Simulation summary

HSE06 predicts that Ca3Na6Ge3Se2Br16 (P1, #1) (distant dopant pair) has a lattice constant a of 7.538 Å, a lattice constant b of 7.475 Å, a lattice constant c of 19.69 Å and a shortest distance between the two Se atoms of 6.751 Å.